Computed values

| formula | system | functional | remark | co-adsorption energy of both molecules before reaction (negative if bound) [eV] | reaction energy (from the separated reactants to the separated products) [eV] | reaction energy (from the separated reactants to the separated products, at the best site found) [eV] | reaction energy (from the separated reactants to the adsorbed products, before desorption) [eV] | desorption energy of the gaseous product [eV] |
|---|---|---|---|---|---|---|---|---|
| hydroxylated α-cristobalite SiO$_{2}$(101) surface with a single-silanol density of 4.9 OH/nm² | etch step (*O)2SiF2 + HF(g) + H2O(g) → (*O)SiF3 + *OH + H2O(g) (HF breaking the Si-O back bond, with H2O as the proton's relay; once the site has reacted with 1 HF), periodic surface cell, 1.63 nm² in area | ωB97M-V//r²SCAN+rVV10 | not checked against measurements | -1.14 | -0.33 | -0.43 | -0.93 | 0.60 |